* InGa4N2As3 (space group R3m), (11-20) face, 7.4 Å thick: N12 electron affinity (EA) 3.61 eV
* gallium aluminum phosphide GaAl2P3 (space group C2221), (110) face, 15.5 Å thick: DFT (r2SCAN) electron affinity (EA) 4.55 eV
* Be2ZnSe3 (space group Cc), (010) surface, 11.3 Å film: DFT (PBEsol) electron affinity (EA) 3.41 eV
* wurtsalt ZnZrN2 (space group P3m1), (11-20) face, 4.9 Å thick: DFT (LDA) electron affinity (EA) 2.88 eV
* MgPbSe2 (space group C2/m), (100) surface, 4.0 Å film: DFT (PBEsol) electron affinity (EA) 2.74 eV
* YTeBr (space group Pmmn), sheet, 1 layer: HSE03 electron affinity (EA) 3.88 eV
* Cd4ZnSSe4 (space group R3m), (11-20) surface, 4.2 Å film: DFT (PBEsol) electron affinity (EA) 3.79 eV
* ordered Ge0.75Si0.25 (space group P21/m), (001) face, hydrogen-terminated film, 13.0 Å thick: DFT (r2SCAN) electron affinity (EA) 3.69 eV
* Al6AsSb5 (space group C2), (100) surface, 12.9 Å film: hybrid DFT (HSE06) electron affinity (EA) 4.07 eV
* ordered WS1.5Te0.5 (space group C2/m), free-standing 2D crystal, 4-layer-thick film: r²SCAN+SOC electron affinity (EA) 3.52 eV
* ordered In0.4Al0.6Sb (space group Imm2), (010) face, 11.1 Å thick: SCAN+rVV10 electron affinity (EA) 4.12 eV
* InGa3P3Sb (space group P3m1), (11-20) face, 6.0 Å thick: DFT (r2SCAN) electron affinity (EA) 4.46 eV
* strontium gold phosphide SrAuP (space group Cmc21), (100) face, 12.0 Å thick: PBEsol+D3(BJ) electron affinity (EA) 3.77 eV
* Bi2InS4I (space group C2/m), (010) face, 5.9 Å thick: DFT (r2SCAN) electron affinity (EA) 4.25 eV
* WMoS2Te2, free-standing 2D crystal: HSE12s (remark: doubtful) electron affinity (EA) 3.22 eV
* ZnInPS (space group R3m), (11-20) face, 16.0 Å thick: DFT (r2SCAN) electron affinity (EA) 3.87 eV
* Ba2MgB2S6 (space group C2/m), (100) face, 14.9 Å thick: hybrid DFT (HSE06) electron affinity (EA) 2.27 eV
* strontium tungsten oxide SrWO4, slab model of the (010) surface, thickness: approx. 12 Å, indexing: ordered cell: DFT (PBEsol) electron affinity (EA) 3.00 eV
* ordered CdS0.5Te0.5 (space group Pmc21), (010) face, 22.5 Å thick: hybrid DFT (HSE06) electron affinity (EA) 4.27 eV
* lutetium cobalt hydride LuCoH3 (space group Cmcm), (100) face, 7.1 Å thick: hybrid DFT (HSE06) electron affinity (EA) 2.75 eV
* zinc selenide ZnSe (space group R3m), (11-20) face, 10.0 Å thick: DFT (r2SCAN) electron affinity (EA) 3.57 eV [measured: ZnSe (F-43m): electron affinity 4.09 eV (approximate value)]
* EuCd2Sb2 (space group P-3m1), (10-11) surface, 10.7 Å film: DFT (r2SCAN) electron affinity (EA) 3.42 eV
* Mo3S2Se4, free-standing 2D crystal: DFT (r2SCAN) (remark: doubtful) electron affinity (EA) 3.93 eV
* FrK2NbO4 (space group I-42m), (100) surface, 9.7 Å film: DFT (PBEsol) electron affinity (EA) 2.48 eV
* scandium selenide Sc2Se3 (space group P-3m1), free-standing 2D crystal, 3-layer-thick film: HSE06+D3 electron affinity (EA) 4.74 eV
* Cs3Au2Br (space group P4/mmm), (110) surface, 11.9 Å film: hybrid DFT (HSE06) electron affinity (EA) 1.72 eV
* TlMnSbI6 (space group P312), (11-20) face, 15.0 Å thick: HISS electron affinity (EA) 3.62 eV
* GdNbO4 (space group C2/c), (110) surface, 14.4 Å film: HSEsol electron affinity (EA) 1.28 eV
* Ca2Pd intermetallic (space group P-62m), (10-10) face, 6.8 Å thick: DFT (PBEsol) electron affinity (EA) 2.72 eV
* Sr2ZrO4 (space group Pbam), (010) surface, 5.1 Å film: r²SCAN+rVV10 electron affinity (EA) 1.22 eV
* tin selenide Sn2Se3 (space group Pnma), (010) face, 6.0 Å thick: hybrid DFT (HSE06) (remark: doubtful: the cells may differ in a second way, such as a distortion that only some of them made, so their differences needn't come from the stated change) electron affinity (EA) 4.16 eV
* lithium tin bromide LiSnBr3 (space group P21/m), (010) face, 6.5 Å thick: DFT (PBEsol) electron affinity (EA) 3.77 eV